r²SCAN+U gives the (110) facet of tetragonal Ba5Y8Mn4O21 (I4/m) an E_surf of 1.06 J m⁻².